{"compound": "BaS", "space_group": "P63/mmc", "system": "(11-20) surface, 6.6 Å film", "method": "WC", "remark": "doubtful: it includes the strain energy of another functional's geometry", "surface energy γ [J/m2]": 0.7}
{"compound": "Al2GaSb3(11-20) surface", "space_group": "P3m1", "system": "4.4 Å thick", "method": "DFT-PBE", "ionization potential (IP) [eV]": 5.0}
{"compound": "PbMg(100) surface", "space_group": "C2/m", "system": "21.9 Å thick", "method": "vdW-DF2", "remark": "doubtful: it includes the strain energy of another functional's geometry", "surface energy γ [J/m2]": 0.3}
{"compound": "ordered Si0.5Sn0.5(11-20) surface", "space_group": "P63mc", "system": "d_slab = 8.5 Å, hydrogen termination", "method": "DFT-r2SCAN", "electron affinity [eV]": 3.1}